PET-OMAD-S (machine-learned potential) run on ordered Mo0.5W0.5N (space group P3m1) finished: formation energy = -0.51 eV per atom
PBE run on Zr3GeO8 (space group I-42m), -1% axial strain in the [110] direction finished: mean transverse strain = 0.340 %
PBEsol run on SrNaInHg (space group P4/nmm) finished: volume = 28.2 Å³ per atom
PBEsol run on Sb2AlAs3 (space group P3m1) (remark: doubtful) finished: density = 4.698 g/cm³, lattice constant c = 12.96 Å, mean distance from the Sb site to its 4 nearest neighbours = 2.874 Å
PBE run on TiAu (space group Pm-3m), in the unit cell of TiZn (remark: doubtful) finished: net magnetic moment = 0.41 μB per atom
PET-OMAD-S (machine-learned potential) run on BaMgBi2Sb2 (space group Cm) finished: formation energy = -0.32 eV per atom
PW91 run on HfZrCN (space group P4/mmm) finished: formation energy = -1.43 eV per atom
MACE-MPA-0 (machine-learned potential) run on PtPdCo2 (space group C2/m) finished: lowest optical phonon at the zone centre (negative if imaginary) = 97.55 cm⁻¹
r2SCAN run on CoRuNiSi6 (space group P3m1) finished: volume = 13.4 Å³ per atom
PBEsol run on Fe4RhCo3 (space group P4/mmm), P = 9 GPa finished: lattice constant a = 3.963 Å, lattice constant c = 5.660 Å, density = 9.398 g/cm³, mean distance to the nearest neighbour = 2.418 Å, shortest distance from Fe to its first shell of neighbours = 2.400 Å, longest distance from Fe to its first shell of neighbours = 2.952 Å
PBE run on SnGe4Pb (space group P3m1) finished: elastic constant C33 = 84.48 GPa, elastic constant C44 = 23.43 GPa, Poisson's ratio (Hill average) = 0.257, longitudinal speed of sound in a polycrystal = 3.672 km/s, transverse speed of sound in a polycrystal = 2.100 km/s, elastic Debye temperature = 224.1 K
PBEsol run on WMoSi (space group P3m1) finished: formation energy = 0.15 eV per atom
PBE+D4 run on body-centered tetragonal indium finished: resistivity times mean free path, ρλ (in the basal plane) = 6.852 10⁻¹⁶ Ω m², resistivity times mean free path, ρλ (along c) = 7.648 10⁻¹⁶ Ω m²
PBEsol run on ordered HgSe0.5Te0.5 (space group P3m1), +3% axial strain in the [11-20] direction finished: volume = 31.9 Å³ per atom
PET-OMAD-S (machine-learned potential) run on rocksalt barium sulfide (space group Fm-3m), -1% axial strain in the [110] direction finished: energy relative to the unstrained cell = 0.507 meV/atom, uniaxial stress, positive in tension = -0.501 GPa
PBE0 run on Al3PAs2 (space group P3m1), under biaxial strain of +0.5% in the (0001) plane finished: calculated band gap = 2.83 eV